DFT results

AgNi2Ga [P4/mmm] was studied in PBEsol+DMFT, where its highest long-lived on-site d-electron moment in the paramagnetic (PM) phase equals 0.056 Bohr magnetons, its largest instantaneous d-shell moment m_inst equals 0.981 Bohr magnetons and its m*/m_band equals 1.408.